HSE06 hybrid DFT run on K2CoF2Br2 (#12), biaxial ε∥ = +2%, (001) plane (remark: without LO-TO splitting) finished: highest zone-center phonon frequency = 458 cm⁻¹
Stillinger-Weber (force field) run on Hg7S3Te4 (#44) (remark: without LO-TO splitting) finished: highest zone-center phonon frequency = 335 cm⁻¹
WC run on Hf3Zn (#221) (remark: without LO-TO splitting) finished: highest zone-center phonon frequency = 160 cm⁻¹
SevenNet-0 (machine-learned potential) run on Sn4PbSeTe4 (#160) (remark: without LO-TO splitting) finished: highest zone-center phonon frequency = 148 cm⁻¹
GGA-PBEsol run on pseudobrookite-type Al2TiO5, uniaxial strain ε = -1% along [001] (remark: without LO-TO splitting) finished: highest zone-center phonon frequency = 876 cm⁻¹
HSE06 hybrid DFT run on AlVO4 (#216) (remark: without LO-TO splitting) finished: highest zone-center phonon frequency = 1079 cm⁻¹
r2SCAN meta-GGA run on CsRbV2N4 (F-43m), +2% uniaxial strain along [110] (remark: without LO-TO splitting) finished: highest zone-center phonon frequency = 1049 cm⁻¹
GGA-PBEsol run on SnGeSi4 (P3m1) (remark: without LO-TO splitting) finished: highest zone-center phonon frequency = 472 cm⁻¹
HSE06 hybrid DFT run on VMnZn (#107) (remark: without LO-TO splitting) finished: highest zone-center phonon frequency = 349 cm⁻¹
HSE06 hybrid DFT run on Pb3Sn3SeS5 (#8) (remark: without LO-TO splitting) finished: highest zone-center phonon frequency = 240 cm⁻¹
GFN1-xTB (tight binding) run on PbSi5C6 (#25) (remark: without LO-TO splitting) finished: highest zone-center phonon frequency = 839 cm⁻¹
Stillinger-Weber (force field) run on HgZnSe2 (#156) (remark: without LO-TO splitting) finished: highest zone-center phonon frequency = 321 cm⁻¹